First-principles data

the gas-phase oxidative addition Ru(dmbd)(CO)2 + GeH4 → RuH(GeH3)(dmbd)(CO)2, dmbd: 2,3-dimethylbutadiene | ωB97X-D3(BJ) (remark: the bond is only partly broken in the product) | Hirshfeld charge on Ru in the product 0.25 e